Computed values

Q: What does r2SCAN+rVV10//rev-vdW-DF2 give for the reaction AlClF2* → AlF2* + Cl* on Al/Rh-terminated RhAl(110) (remark: this method puts whole depositions too far uphill)?
A: The ΔE<sub>rxn</sub> (species adsorbed separately) is -0.11 eV.

Q: What does optB88-vdW//rev-vdW-DF2 give for the elementary step Mo(cyclo[CCHCHCHCH])(ads) → Mo(ads) + cyclo[CCHCHCHCH](ads) on the Mo(321) surface (remark: this method puts whole depositions too far uphill)?
A: The ΔE<sub>rxn</sub> (species adsorbed separately) is -0.08 eV.

Task: estimate the rev-vdW-DF2 result for the reaction Ni(cyclo[C(CHCH3)CHCHCHCH])(EtCp)* → Ni(EtCp)* + cyclo[C(CHCH3)CHCHCHCH]* on Al/Ni-terminated NiAl(110) (remark: this method puts whole depositions too far uphill).
Answer: ΔE<sub>rxn</sub> (species adsorbed separately) -1.13 eV

Q: What does optB88-vdW//rev-vdW-DF2 give for *AlH(CH<sub>3</sub>)<sub>2</sub>Cl → *Al(CH<sub>3</sub>)<sub>2</sub>Cl + *H on the Al/Co-terminated CoAl(110) facet (remark: this method puts whole depositions too far uphill)?
A: The ΔE<sub>rxn</sub> (species adsorbed separately) is -0.34 eV.

Task: estimate the r2SCAN+rVV10 result for the etch step *TiCl + *Cl → TiCl2(g) (the Ti is an adatom, and takes Cl from the terrace) on Ti(0001) with 3.4×10¹⁴ cm⁻² Cl adsorbed on the terrace (1.19 nm² surface cell) (remark: not checked against measurements; r2SCAN+rVV10's magnetism here may be an artefact).
Answer: reaction energy with the adsorbed products as the final state 0.00 eV and energy of reaction forming the adsorbed product, lowest-energy structure found -0.15 eV

Task: estimate the r2SCAN+rVV10//rev-vdW-DF2 result for the reaction C2H2* → 2 CH* on Ru(0001) (remark: not checked against measurements).
Answer: ΔE<sub>rxn</sub> (species adsorbed separately) -0.53 eV

Q: What does optB88-vdW//rev-vdW-DF2 give for the reaction CH2CH* → CH2* + CH* on Si-terminated Mo3Si(110) (remark: not checked against measurements)?
A: The ΔE<sub>rxn</sub> (species adsorbed separately) is 0.41 eV.

Q: What does r2SCAN+rVV10//rev-vdW-DF2 give for the reaction CCCHCCF* → CCCHCC* + F* on Al-terminated θ-CuAl2(001) (remark: not checked against measurements)?
A: The ΔE<sub>rxn</sub> (species adsorbed separately) is -1.46 eV.

Task: estimate the r2SCAN+rVV10 result for the reaction Ru(chd)(CO)3 → Ru(chd)(CO)2* + CO* (Ru(chd)(CO)3 = tricarbonyl(1,3-cyclohexadiene)ruthenium) at a full inhibitor layer of pyridine (bound by pyridine → C5H4N* + ½ H2; 4.5 per nm²) on bare TiN(100) (1.78 nm² cell) (remark: not checked against measurements).
Answer: energy of the adsorbed products relative to the separated reactants 1.07 eV

Task: estimate the rev-vdW-DF2 result for the reaction (EtCp)* + O* → cyclo[C(CHCH3)CHCHCHCH]* + OH* on Ir(111) (remark: not checked against measurements).
Answer: ΔE<sub>rxn</sub> (species adsorbed separately) -0.30 eV

Task: estimate the r2SCAN+rVV10//rev-vdW-DF2 result for the surface reaction CH<sub>3</sub>C(CH<sub>3</sub>)N_ads → CH<sub>3</sub>C(CH<sub>2</sub>)N_ads + H_ads on single-crystal W(110) (remark: not checked against measurements).
Answer: ΔE<sub>rxn</sub> (species adsorbed separately) -0.90 eV

Q: What does RPBE//rev-vdW-DF2 give for the reaction Ni(dmap)* → Ni* + dmap* on Si-terminated NiSi2(111) (dmap: 1-dimethylamino-2-propoxide) (remark: this method puts whole depositions too far uphill)?
A: The ΔE<sub>rxn</sub> (species adsorbed separately) is 0.20 eV.

Task: estimate the rev-vdW-DF2//r2SCAN+rVV10 result for the reaction O-H* + (O)2ZrCl2* → (O)3ZrCl* + HCl (later ligand exchange; following O-H* + ZrCl4 → O-ZrCl3* + HCl and then O-H* + O-ZrCl3* → (O)2ZrCl2* + HCl; the grafted Zr is bonded to two O and one OH of the surface) on non-crystalline SiO<sub>2</sub> with 4.1 surface OH per nm² (1.45 nm² surface cell) (remark: not checked against measurements; one patch of a glass that a learned potential made).
Answer: reaction energy with products at infinite separation 1.17 eV, ΔE(ads. products), pre-desorption reaction energy 0.62 eV and E<sub>des</sub> of the gaseous product 0.56 eV

Task: estimate the rev-vdW-DF2 result for the reaction NH* → H* + N* on Sc/Si-terminated ScSi(010) (axes c < a < b) (remark: not checked against measurements; the program warned about an electronic state).
Answer: ΔE<sub>rxn</sub> (species adsorbed separately) 0.07 eV

Q: What does ωB97M-V//r2SCAN+rVV10 give for the reaction [C6H6N]* + HfI4 → I* + [C6H6N]HfI3 at a full inhibitor layer of aniline (bound by aniline + OH* → C6H6N* + H2O; 4.2 per nm²), less one molecule per cell, on amorphous HfO2 with 6.7 OH per nm² (1.19 nm² cell) (remark: not checked against measurements; in the adsorbed product the ligand only bridges to the surface; one patch of a glass that a learned potential made)?
A: The energy of the adsorbed products relative to the separated reactants is -0.48 eV.

Q: What does rev-vdW-DF2 give for the reaction Mo(Cp)* → Mo* + (Cp)* on Si-terminated hexagonal MoSi2(10-11) (remark: this method puts whole depositions too far uphill)?
A: The ΔE<sub>rxn</sub> (species adsorbed separately) is 2.17 eV.

Q: What does PBE0-D3(BJ) on r2SCAN+rVV10 geometries give for the reaction Si-O + HF → Si-F + H-O of one molecule with one Si-O bond in BPSG with an atomic ratio B:P:Si = 3:2:14 (modeled as Si<sub>28</sub>B<sub>6</sub>P<sub>4</sub>O<sub>75</sub>) (one bond chosen as representative, 1.61 Å long, coordination 4 O at the attacked Si and 2 Si at the leaving O, angle at that O 150°) (remark: the same calculation in r2SCAN+rVV10 missed its lab check on reaction energies; the glass is a bond-switching model)?
A: The reaction energy ΔE referenced to the isolated molecule and the bare glass, negative if favorable is 0.18 eV.

Task: estimate the r2SCAN on r2SCAN+rVV10 geometries result for the reaction Zr-O + H2O → Zr-OH + H-O of one molecule with one Zr-O bond in ZrO<sub>2</sub> glass (for one 1.99 Å Zr–O bond chosen for its low-energy transition state, attacked Zr coordinated by 6 O, leaving O by 2 Zr, Zr–O–Zr angle 119°) (remark: the same calculation in r2SCAN+rVV10 missed its lab check on reaction energies; a learned potential made the glass; other bonds change too; the search is unsure in glasses with a metal; the attacked bond doesn't fully break).
Answer: reaction energy ΔE referenced to the isolated molecule and the bare glass, negative if favorable -0.33 eV

Q: What does RPBE//r2SCAN+rVV10 give for the reaction C4H9S* → C4H8 + SH* at a full inhibitor layer of butanethiol (bound by BuSH → C4H9S* + ½ H2; 6.1 per nm²) on bare Co(0001) slab (1.47 nm² supercell) (remark: r2SCAN+rVV10 missed its lab check on layers' densities and losses)?
A: The reaction energy with products adsorbed is 0.39 eV, the energy of reaction to the separated products is -0.11 eV and the product desorption energy is -0.50 eV.

Task: estimate the RPBE//r2SCAN+rVV10 result for the reaction Cl* + H* → HCl(g) (recombinative desorption) at neighbouring atoms of two dimers in one row (Si-Cl and C-H) on otherwise clean Si(001)-2×1 (2.36 nm² cell) (remark: not checked against measurements; a state with two lone dangling bonds may have a lower, spin-polarized form; other bonds change too; the surface rearranged as it relaxed).
Answer: reaction energy with products at infinite separation 2.21 eV, ΔE(ads. products), pre-desorption reaction energy 2.30 eV and E<sub>des</sub> of the gaseous product -0.09 eV

Task: estimate the r2SCAN+rVV10//rev-vdW-DF2 result for the reaction N(CH3)3* → CH3N(CH2)CH3* + H* on Al-terminated RuAl(100) (remark: not checked against measurements).
Answer: ΔE<sub>rxn</sub> (species adsorbed separately) 0.17 eV

Q: What does PBE0-D3(BJ) on r2SCAN+rVV10 geometries give for the reaction Si-CH3 + HCl → Si-Cl + CH4 of one molecule with one Si-CH3 bond in organosilica glass (SiCOH) with Si:CH3 = 3:2 (model composition Si<sub>27</sub>C<sub>18</sub>O<sub>45</sub>H<sub>54</sub>) (attack at the Si of one SiO3C1 unit, 1.84 Å bond taken as typical, leaving C attached to 3 H and 1 Si at 111°, 111° and 111° to this bond) (remark: the same calculation in r2SCAN+rVV10 missed its lab check on reaction energies; the glass is a bond-switching model)?
A: The ΔE<sub>r</sub> (free gas + empty glass → reacted glass + free gaseous byproduct, < 0 if favorable) is -1.03 eV.

Task: estimate the rev-vdW-DF2 result for the reaction AlH3(N(CH3)3)* → AlH3* + N(CH3)3* on Al-terminated Al3Ta(110) (remark: this method puts whole depositions too far uphill).
Answer: ΔE<sub>rxn</sub> (species adsorbed separately) -0.23 eV

Task: estimate the RPBE//rev-vdW-DF2 result for the reaction Ti(CH3)2(Cp)* → Ti(CH3)2* + (Cp)* on Si-terminated C49-TiSi2(021) (axes a < c < b) (remark: this method puts whole depositions too far uphill; a bond is so stretched that an adsorbate may be little more than its pieces).
Answer: ΔE<sub>rxn</sub> (species adsorbed separately) 0.53 eV